Computed values

r2SCAN+rVV10 run on free-standing brookite TiO₂ nanosheet with (100) faces and 6 cation layers, 9.2 × 5.4 × 5.1 Å cell setting, -2% equibiaxial strain, adsorbate-free (remark: not checked against measurements) finished: in-plane normal stress of the equally strained bulk along the 5.02 Å lattice vector (positive in tension) = -5.51 GPa, yy component of the bulk stress tensor at equal strain (x along the 5.02 Å cell vector, z along the film normal, positive for tension) = -6.19 GPa, σ12 magnitude for bulk material strained to match the film (axis 1 along the 5.02 Å cell edge, axis 2 in-plane) = 0.00 GPa, surface stress f along the 5.02 Å cell axis (f > 0 for tension) = -4.37 N/m, surface stress σs perpendicular to the 5.02 Å cell vector (negative if compressive) = -0.37 N/m, surface shear stress magnitude along the 5.02 Å cell vector = 0.00 N/m